Task: estimate the PBE result for a sheet of PtS2 (+4% biaxial strain in its plane).
Answer: conduction-band effective mass 0.43 m_0